Calculated properties

Q: What does HSE12 give for a (001) surface slab of ordered Sc0.5Al0.5N (slab thickness ca. 8 Å, Miller indices {100} in the underlying cubic lattice, Y substitution at the outermost Sc positions)?
A: The valence band maximum below the vacuum level is 1.97 eV.

Q: What does r2SCAN give for Hg8S6SeTe (Cm)?
A: The E_f is -0.21 eV atom⁻¹.

Q: What does r2SCAN give for HfRu3Sc2(101) surface (P4/mmm) (12.1 Å thick film)?
A: The average DOS within approximately ±0.2 eV of the Fermi level is 0.609 states/eV per atom.

Q: What does r2SCAN give for Al2AuCa(001) surface (Cmcm) (10.5 Å thick film)?
A: The work function φ is 4.18 eV.

Task: estimate the OFR2 result for BaLa4 (I4/mmm).
Answer: average DOS within approximately ±0.4 eV of the Fermi level 1.641 states/eV per atom

Q: What does HSE06 give for MgSi2SrZn2(11-20) surface (P-3m1) (4.2 Å thick film)?
A: The electron affinity is 3.51 eV.

Task: estimate the PBEsol result for Hf5Mn4Ru (P4/mmm).
Answer: stiffness matrix element C13 108.1 GPa, stiffness matrix element C33 315.3 GPa, stiffness matrix element C44 58.08 GPa, maximum atom-resolved spin moment 0.920 μ_B, Poisson's ratio (Hill) 0.314 and longitudinal wave speed cL in a polycrystal 4.612 km s⁻¹

Q: What does PET-MAD-S 1.6 (machine-learned potential) give for HfMo4Ti3V6 (Cm)?
A: The G_VRH is 30.32 GPa, the Hill-averaged Young's modulus is 85.18 GPa, the highest Γ-point phonon frequency of the simulation cell is 267.3 cm⁻¹, the energy relative to the composition-weighted average of Ti2V3Mo2 and Hf2V3Mo2 in their R-3m forms is 3.287 meV/atom, the Poisson's ratio (Hill) is 0.405 and the longitudinal wave speed cL in a polycrystal is 4.919 km s⁻¹.